Formula; System; Functional; Remark; Result
H-passivated Si(100)-2×1 surface made up of H–Si–Si–H dimers; gain peak (mostly the umbrella of CH3 bonded to C) in the infrared difference spectrum (after less before, reacting groups only, field normal to the surface, 20 cm-1 line width) of the step Si-H* + Hf(NEtMe)4 → Si-Hf(NEtMe)3* + HNEtMe, cell area 1.2 nm²; r2SCAN+rVV10; the product may have lower forms; ω_harm 1383 cm⁻¹
Ru substituting for Al at the coincidence interface of Al3Sc(111) with Ru(0001); area per solute 0.87 nm², surface cell ratio 3:13, relative rotation 16.1°, residual Ru strain 2.7% / 2.7%; r2SCAN meta-GGA; "not checked against measurements; an idealized interface, with no sites tried inside the Ru; the conductor would break within itself first"; energy to move a solute from a substitutional site in bulk Al3Sc to the Al3Sc fracture surface (negative if bound) 0.43 eV